Simulation summary

Formula & Symmetry & Case & Theory & Elastic shear modulus [GPa] & Tensile modulus [GPa] \\
\hline
cesium hexabromoniobate(V) & C2/c, No. 15 & - & r2SCAN+rVV10 & 9 & 22 \\
BaAl2O(BO3)2 & C2 & no spin & r²SCAN & 18 & 47 \\
CsCl-type ScAl & - & - & r²SCAN & 47 & 118 \\
Os2TiSi & Fm-3m, No. 225 & - & r²SCAN & 157 & 400 \\
LaMgGa & Imma, No. 74 & without spin polarization & r²SCAN & 34.5 & 85.2 \\
Ti4GeSiC2 & P-6m2, No. 187 & - & r²SCAN & 121 & 294 \\
rubidium sulphide & Pnma, No. 62 & - & r2SCAN+rVV10 & 8 & 21 \\
Te4O11F2 & C2221, No. 20 & - & r²SCAN & 96 & 233 \\
CaBeSi & I41md & - & r²SCAN & 50 & 121 \\
Cr3MnB2 & F222, No. 22 & - & r²SCAN & 190 & 450 \\
elpasolite K2NaRhF6 & - & - & GGA-PBE & 21.7 & 55 \\
Hf3Co4Si4 & Immm, No. 71 & - & GGA-PBE & 107 & 270 \\
CaTa2S4 & Pnnm & - & r²SCAN & 58 & 144 \\
YbZnSn & P63mc, No. 186 & - & r²SCAN & 42.8 & 103 \\
BeCO3 & R3c & - & r2SCAN+rVV10 & 26 & 67 \\
Ti3ZnAl6 & Cmmm, No. 65 & - & r²SCAN & 86 & 208 \\
Rh3Sn & Pm-3m, No. 221 & - & r²SCAN & 73 & 197 \\
ScMgIn & Cmmm, No. 65 & - & r²SCAN & 25 & 66 \\
La8(CN2)11I2 & Imm2, No. 44 & - & r2SCAN+rVV10 & 31 & 83 \\
NaSrTlSn & F-43m, No. 216 & - & r²SCAN & 10.7 & 29 \\
BaMn2Sb2 & I4/mmm, No. 139 & - & r²SCAN & 21 & 53 \\
PaNS & P4/nmm, No. 129 & without spin polarization & r2SCAN+rVV10 & 83 & 213 \\
Li2AgIn & F-43m, No. 216 & - & r²SCAN & 21 & 55 \\
Be2MnO4 & Cmmm & - & r2SCAN+U & 149 & 368 \\
PdZn & P213 & - & GGA-PBE & 20 & 58 \\
TlZrSe2 & P63/mmc, No. 194 & - & r²SCAN & 12 & 33 \\
GdPdGe2 & Cmcm, No. 63 & - & r²SCAN & 27.3 & 75 \\
LiBeN & P21/c, No. 14 & - & r²SCAN & 82.4 & 197 \\
NaGdHgO3 & P21/m, No. 11 & - & r²SCAN & 22 & 58 \\
Lu3BBi & Pm-3m, No. 221 & - & r²SCAN & 57 & 135 \\
marcasite-type osmium diphosphide & Pnnm, No. 58 & - & GGA-PBE & 156.2 & 375 \\
CsGaTi2O6 & Immm, No. 71 & - & r2SCAN+rVV10 & 32 & 85 \\